First-principles data

With PBE0, we obtain for ordered Ga0.5Al0.5Sb in P3m1 (biaxial ε_∥ = -1.5%, (11-20) plane) a calculated min. direct gap of 1.207 eV. Calculations on bismuth oxyselenide in I4/mmm (biaxial ε_∥ = +2.4%, (110) plane) with vdW-DF-cx yield a calculated min. direct gap of 1.224 eV.